DFT results

monoclinic Hf2ZrO (Cc), +1% biaxial strain in the (001) plane; HISS; theoretical band gap: 0.00 eV
Li3AgLu4S8 (P-3m1); DFT-LDA; theoretical band gap: 1.02 eV
rhombohedral Hf4Mo3 (R-3m); r2SCAN meta-GGA; theoretical band gap: 0.00 eV
hexagonal RbLiWO4 (P63); AM05; theoretical band gap: 4.87 eV
CdP2 (Pna21), +2% biaxial strain in the (100) plane, other dimensions held; HSE06 hybrid DFT; theoretical band gap: 2.13 eV; vs experiment: unstrained CdP2 (phase not stated): band gap = 1.93 eV (approximate)
tetragonal CrSO6 (P4/mmm); HSE06 hybrid DFT; theoretical band gap: 0.00 eV
Mg2YSbO6 (R3), +1.2% shear strain between [0001] and [1-100]; HSEsol; theoretical band gap: 5.24 eV
monoclinic ordered CdAl1.5Ga0.5Te4 (C2); HSE06 hybrid DFT; theoretical band gap: 2.41 eV
LuInCl2Br4 (C2); optB88-vdW; theoretical band gap: 2.22 eV
monoclinic C14H24Ge2 (C2/m); M05-2X; theoretical band gap: 8.44 eV
monoclinic TlH2N (P21/m); r²SCAN+rVV10; theoretical band gap: 0.95 eV
KGdTe2 (R-3m); HSE06 hybrid DFT; theoretical band gap: 1.66 eV